First-principles data

| compound | symmetry | system | functional | remark | result |
|---|---|---|---|---|---|
| trigonal Mo4STe7 | P3m1 | under uniaxial strain of -1% in the [0001] direction | DFT-LDA | - | ΔE vs. the undeformed cell 0.555 meV atom⁻¹; longitudinal stress in uniaxial tension (+) or compression (−) -0.600 GPa |
| Ga3Al3P2Sb4 | P3m1 | +0.75% uniaxial strain along [11-20] | DFT (PBEsol) | - | ΔE vs. the undeformed cell 0.286 meV atom⁻¹; longitudinal stress in uniaxial tension (+) or compression (−) 0.567 GPa |
| cubic calcium fluoride | Fm-3m | (110) plane strained biaxially by +3%, remaining dimensions unchanged | N12 | - | ΔE vs. the undeformed cell 10.89 meV atom⁻¹; average of the two in-plane principal stresses (tension taken as positive) 5.123 GPa |
| BaCa2P2 | P-3m1 | +3% uniaxial strain along [11-20] | SCAN | - | ΔE vs. the undeformed cell 5.181 meV atom⁻¹; longitudinal stress in uniaxial tension (+) or compression (−) 1.661 GPa |
| tetragonal copper aluminum diselenide | P42/m | +0.75% biaxial strain parallel to (001) | r2SCAN meta-GGA | - | ΔE vs. the undeformed cell 0.239 meV atom⁻¹; average of the two in-plane principal stresses (tension taken as positive) 0.184 GPa |
| wurtzite BeO | P63mc | +1% biaxial strain in the (10-10) plane | DFT (PBEsol) | - | ΔE vs. the undeformed cell 1.893 meV atom⁻¹; average of the two in-plane principal stresses (tension taken as positive) 4.761 GPa |
| trigonal Pt-Ni-Cu-Al compound PtNiCuAl3 | P3m1 | under uniaxial strain of +2.4% in the [1-100] direction | SOGGA11 | doubtful | ΔE vs. the undeformed cell 1.731 meV atom⁻¹ |
| monoclinic CaGe2O5 | - | under uniaxial strain of -3% in the [010] direction | r2SCAN meta-GGA | - | ΔE vs. the undeformed cell 8.518 meV atom⁻¹; longitudinal stress in uniaxial tension (+) or compression (−) -7.948 GPa |